1. amorphous SiO2 with 4.1 OH/nm², band of the Si-O stretch of OH bonded to Si (the 2nd highest in wavenumber of 3 such; one mode per cell) at the reacting site after the step O-SiHCl2* + H2O → O-SiHCl(OH)* + HCl (earlier: SiHCl3 binds at O-H and loses Cl as HCl), 1.5 nm² cell: DFT (PBEsol) (remark: one small patch, and a learned potential made the glass; the product may have lower forms) mean length of the stretching bonds 1.616 Å
2. otherwise H-saturated Si(110) surface, band of the Si-Cl stretch of Cl bonded to Si (one mode per cell) at the reacting site before the step SiH2Cl* → SiH* + HCl(g) (at two bonded surface atoms (Ge-SiH2Cl and Ge-H)), 1.3 nm² cell: rev-vdW-DF2 mean length of the stretching bonds 2.083 Å